First-principles data

aqueous conversion of [Ce(OH)(H2O)7]³⁺ (dodecahedral, singlet) to [Ce(OH)(H2O)6]³⁺ (pentagonal bipyramidal, singlet), H₂O(l) used to balance the equation
functional: LC-ωPBE-D3(BJ)/SMD//B3LYP-D4 with no outer waters
remark: not checked against measurements
standard Gibbs free energy change at 25 °C: 5.3 kJ/mol

aqueous conversion of [Sr(C2H4NO2)(H2O)7]⁺ (dodecahedral, singlet, ligand bound by 1 carboxyl O) to [Sr(C2H4NO2)(H2O)5]⁺ (pentagonal bipyramidal, singlet, ligand bound by 1 amine N and 1 carboxyl O), balanced by liquid water; ligand, in any protonation state: glycinate
functional: LC-ωPBE-D3(BJ)/SMD//B3LYP-D4 with no outer waters
remark: not checked against measurements
standard Gibbs free energy change at 25 °C: -4.9 kJ/mol

aqueous conversion of [MoO2(C3H3O4)2(H2O)] (distorted octahedral, singlet, ligand bound by 3 carboxyl O, protonated at carboxyl O ×2) to [MoO2(C3H3O4)(C3H4O4)(OH)] (octahedral, singlet, ligand bound by 3 carboxyl O, protonated at carboxyl O ×3), balanced by liquid water; ligand, in any protonation state: malonate
functional: LC-ωPBE-D3(BJ)/SMD//B3LYP-D4 with no outer waters
remark: not checked against measurements
standard Gibbs free energy change at 25 °C: -4.2 kJ/mol

aqueous conversion of [Ge(C6H4O2)(OH)2(H2O)] (trigonal bipyramidal, singlet, ligand bound by 2 phenolic O) to [Ge(C6H4O2)(OH)2] (tetrahedral, singlet, ligand bound by 2 phenolic O), balanced by liquid water; ligand, in any protonation state: catecholate
functional: PBE0-D3(BJ)/SMD//B3LYP-D4 with no outer waters
remark: not checked against measurements
standard Gibbs free energy change at 25 °C: 5.9 kJ/mol

aqueous conversion of [CoF5(H2O)]²⁻ (octahedral, singlet) to [CoF5]²⁻ (trigonal bipyramidal, quintet), H₂O(l) used to balance the equation
functional: r²SCAN-D4/SMD//B3LYP-D4 with no outer waters
remark: not checked against measurements; a species may have a lower form
standard Gibbs free energy change at 25 °C: -24.2 kJ/mol

aqueous conversion of [RuO(O2)(OH)3]⁻ (trigonal bipyramidal, triplet, ligand bound by 1 O) to [RuO2(HO2)(OH)2]⁻ (trigonal bipyramidal, singlet, ligand bound by 1 O, protonated at O), balanced by liquid water; ligand, in any protonation state: peroxide
functional: r²SCAN-D4/SMD//B3LYP-D4 with no outer waters
remark: not checked against measurements; a ligand is largely a radical, so the oxidation state is only formal
standard Gibbs free energy change at 25 °C: -9.5 kJ/mol

aqueous conversion of [WO(O2)2(OH)(H2O)]⁻ (distorted pentagonal bipyramidal, singlet, ligand bound by 4 O) to [WO(O2)2(OH)]⁻ (pentagonal pyramidal, singlet, ligand bound by 4 O), balanced by liquid water; ligand, in any protonation state: peroxide
functional: PBE0-D3(BJ)/SMD//B3LYP-D4 with no outer waters
remark: not checked against measurements
standard Gibbs free energy change at 25 °C: -7.0 kJ/mol

the aqueous conversion of [Ga(C4H5NO4)(H2O)3]⁺ (octahedral, singlet, ligand bound by 1 amine N and 2 carboxyl O) to [Ga(C4H6NO4)(OH)(H2O)3]⁺ (octahedral, singlet, ligand bound by 1 amine N and 1 carboxyl O, protonated at carboxyl O), balanced by liquid water; ligand, in any protonation state: iminodiacetate
functional: LC-ωPBE-D3(BJ)/SMD//B3LYP-D4 with no outer waters
remark: not checked against measurements
standard Gibbs free energy change at 25 °C: 45.9 kJ/mol

the aqueous conversion of [Cd(H2O2)(OH)2(H2O)2] (distorted square pyramidal, singlet, ligand bound by 1 OH, protonated at O and coordinated O) to [Cd(HO2)(OH)(H2O)3] (square pyramidal, singlet, ligand bound by 1 O, protonated at O), balanced by liquid water; ligand, in any protonation state: peroxide
functional: ωB97M-V/SMD//B3LYP-D4 with no outer waters
remark: not checked against measurements
standard Gibbs free energy change at 25 °C: -2.2 kJ/mol

the aqueous conversion of [In(C8H5O4)(OH)(H2O)4]⁺ (octahedral, singlet, ligand bound by 1 carboxyl O, protonated at carboxyl O) to [In(C8H4O4)(H2O)5]⁺ (pentagonal bipyramidal, singlet, ligand bound by 2 carboxyl O), balanced by liquid water; ligand, in any protonation state: phthalate
functional: LC-ωPBE-D3(BJ)/SMD//B3LYP-D4 with no outer waters
remark: not checked against measurements
standard Gibbs free energy change at 25 °C: 8.5 kJ/mol

the aqueous conversion of [InCl4(H2O)2]⁻ (distorted octahedral, singlet) to [InCl4(H2O)]⁻ (trigonal bipyramidal, singlet), balanced by liquid water
functional: ωB97M-V/SMD//B3LYP-D4 with no outer waters
remark: not checked against measurements
standard Gibbs free energy change at 25 °C: -2.1 kJ/mol

the aqueous conversion of [Ce(C3H3O4)(H2O)7]²⁺ (tricapped trigonal prismatic, doublet, ligand bound by 2 carboxyl O, protonated at carboxyl O) to [Ce(C3H3O4)(H2O)8]²⁺ (tricapped trigonal prismatic, doublet, ligand bound by 1 carboxyl O, protonated at carboxyl O), balanced by liquid water; ligand, in any protonation state: malonate
functional: ωB97M-V/SMD//B3LYP-D4 with 12 explicit outer waters and a learned potential's vibrations
remark: not checked against measurements; unsure by about 10 kJ/mol
standard Gibbs free energy change at 25 °C: 11.0 kJ/mol

aqueous conversion of [Zn(C2H4NO2)(H2O)4]⁺ (octahedral, singlet, ligand bound by 1 amine N and 1 carboxyl O) to [Zn(C2H4NO2)(H2O)3]⁺ (trigonal bipyramidal, singlet, ligand bound by 1 amine N and 1 carboxyl O), balanced by liquid water; ligand, in any protonation state: glycinate
functional: ωB97M-V/SMD//B3LYP-D4 with no outer waters
remark: not checked against measurements
standard Gibbs free energy change at 25 °C: 5.0 kJ/mol

aqueous conversion of [SiO(OH)3]⁻ (tetrahedral, singlet) to [Si(OH)5]⁻ (trigonal bipyramidal, singlet), H₂O(l) used to balance the equation
functional: r²SCAN-D4/SMD//B3LYP-D4 with no outer waters
remark: not checked against measurements
standard Gibbs free energy change at 25 °C: 14.7 kJ/mol

aqueous conversion of [InI(H2O)5]²⁺ (octahedral, singlet) to [InI(H2O)6]²⁺ (pentagonal bipyramidal, singlet), H₂O(l) used to balance the equation
functional: r²SCAN-D4/SMD//B3LYP-D4 with no outer waters
remark: not checked against measurements
standard Gibbs free energy change at 25 °C: 14.6 kJ/mol

the aqueous conversion of [Bi(C6H5O7)(H2O)4] (distorted capped trigonal prismatic, singlet, ligand bound by 1 alcohol O and 2 carboxyl O, protonated at carboxyl O) to [Bi(C6H5O7)(H2O)2] (square pyramidal, singlet, ligand bound by 1 alcohol O and 2 carboxyl O, protonated at carboxyl O), balanced by liquid water; ligand, in any protonation state: citrate
functional: PBE0-D3(BJ)/SMD//B3LYP-D4 with no outer waters
remark: not checked against measurements
standard Gibbs free energy change at 25 °C: -7.3 kJ/mol